Computed values

Calculations on P guest atoms at the symmetric (202̄1)[12̄10] tilt boundary of hcp Ru (solute coverage of 1.39 nm⁻²) with RPBE (remark: the same calculation in r2SCAN missed its lab check) yield an energy change on moving the solute from its most stable bulk Ru site to the most stable segregation site (negative if bound) of -1.29 eV.